Computed values

Formula, Symmetry, Case, Theory, Formation energy E_f [eV]
hexagonal Sr4PtAu3As4, "P63/mmc, no. 194", "neutral interstitial Sr, 24-atom cell, from the pure elements", SevenNet-0 (machine-learned potential), 1.17
orthorhombic W3GeSi5, "Fmm2, no. 42", "neutral O in an interstitial position, 27-atom cell, from the pure elements", r²SCAN, 1.73